r2SCAN+rVV10 run on orthorhombic (Pca2_1) Hf0.5Zr0.5O2(001) ferroelectric capacitor with Hf(0001) electrodes at zero bias, 8 cation planes thick, ordered alloy, hcp Hf strained to fit the film, abrupt single-domain model, polarization counted from cubic fluorite, polarized from bottom to top, with one O moved from the film's outermost layer into the electrode at the bottom interface, one per 79 Å², neutral cell, planes counted from the interface that the polarization points away from (remark: not checked against measurements; the electrode is strained by up to 5.1%) finished: plane-resolved DOS at E = EF in cation plane no. 7 = 0.021 per eV per cation, plane-resolved DOS at E = EF in cation plane no. 8 = 0.27 per eV per cation
r2SCAN+rVV10 run on a shorted capacitor of polar (Pca21) Hf0.5Zr0.5O2 (001) between Ti-ended TiN(111) electrodes, 8 cation planes thick, ordered alloy, rock-salt TiN strained to fit the film, single domain, polarization counted from cubic fluorite, with Si in place of all the outermost cations at its top interface, polarized away from the top interface, planes counted from the interface that the polarization points away from (remark: not checked against measurements; an interface reacted; the film became distorted at an interface) finished: plane-resolved DOS at E = EF in cation plane no. 7 = 0.048 per eV per cation, plane-resolved DOS at E = EF in cation plane no. 8 = 0.31 per eV per cation
r2SCAN+rVV10 run on a shorted capacitor of wurtzite AlN (0001) between RuAl(110) electrodes, 8 cation planes thick, CsCl-type RuAl strained to fit the film, abrupt single-domain model, polarized from bottom to top, with one N moved from the film's outermost layer into the electrode at the top interface, one per 83 Å², neutral cell, planes counted from the interface that the polarization points away from (remark: not checked against measurements; the electrode is strained by up to 6.2%; an electrode reconstructed) finished: plane-resolved DOS at E = EF in cation plane no. 7 = 0.0048 per eV per cation, plane-resolved DOS at E = EF in cation plane no. 8 = 0.022 per eV per cation
r2SCAN+rVV10 run on short-circuited metal-insulator-metal stack (metal: Nb(110), insulator: wurtzite GaN(0001)), 8 cation planes thick, bcc Nb strained to fit the film, single domain, planes counted from the interface that the polarization points away from (remark: not checked against measurements; an electrode reconstructed; an interface reacted) finished: plane-resolved DOS at E = EF in cation plane no. 7 = 0.033 per eV per cation, plane-resolved DOS at E = EF in cation plane no. 8 = 0.11 per eV per cation
r2SCAN+rVV10 run on (0001)-oriented wurtzite AlN between short-circuited titanium-terminated TiN(111) electrodes, 8 cation planes thick, rock-salt TiN strained to fit the film, abrupt single-domain model, with 1/3 N removed for each outermost cation at its top interface, polarized away from the top interface, planes counted from the interface that the polarization points away from (remark: not checked against measurements) finished: plane-resolved DOS at E = EF in cation plane no. 7 = 0.0018 per eV per cation, plane-resolved DOS at E = EF in cation plane no. 8 = 0.0048 per eV per cation
r2SCAN+rVV10 run on a shorted capacitor of tetragonal (P4mm) BaTiO3 (001) between Pt(001) electrodes, 17 cation planes thick, ending in BaO, fcc Pt strained to fit the film, abrupt single-domain model, with Ca in place of all the outermost cations at its top interface, polarized away from the top interface, reached by spontaneous reversal from the opposite polarity, planes counted from the interface that the polarization points away from (remark: not checked against measurements) finished: plane-resolved DOS at E = EF in cation plane no. 7 = 9.5e-07 per eV per cation, plane-resolved DOS at E = EF in cation plane no. 8 = 9.8e-06 per eV per cation, plane-resolved DOS at E = EF in cation plane no. 9 = 6.7e-08 per eV per cation, plane-resolved DOS at E = EF in cation plane no. 10 = 2.7e-06 per eV per cation, plane-resolved DOS at E = EF in cation plane no. 11 = 4.3e-08 per eV per cation, plane-resolved DOS at E = EF in cation plane no. 12 = 2.3e-05 per eV per cation
r2SCAN+rVV10 run on short-circuited metal-insulator-metal stack (metal: Al(111), insulator: wurtzite Al0.67Sc0.33N(0001)), 8 cation planes thick, ordered alloy with zigzag chains of the rarer cation, fcc Al strained to fit the film, abrupt single-domain model, polarized from bottom to top, with one N moved from the film's outermost layer into the electrode at the bottom interface, one per 55 Å², neutral cell, planes counted from the interface that the polarization points away from (remark: not checked against measurements; an electrode reconstructed) finished: plane-resolved DOS at E = EF in cation plane no. 7 = 0.0070 per eV per cation, plane-resolved DOS at E = EF in cation plane no. 8 = 0.045 per eV per cation